When an In atom (bonded to 5 O; 2.81 Å from the defect) at interstitial H (charge -1; as H on metal; nearest metals Zn at 1.6 Å, Zn at 2.2 Å, Zn at 2.7 Å, In at 2.8 Å and Zn at 3.0 Å) in amorphous oxide of In and Zn in the atomic ratio 2:1 is calculated with r2SCAN (remark: not checked against measurements; a learned potential made the glass; usually not the lowest form at this charge; includes a lasting rearrangement of the glass; without the cell's charged background, about 0.2 eV higher per unit of positive charge; with the core hole its sign may differ), the ΔEB(In 1s, initial state) with respect to the pristine-film In average is -0.12 eV and the In 1s binding energy shift without final-state effects, relative to the same atom in the absence of the defect is 0.11 eV.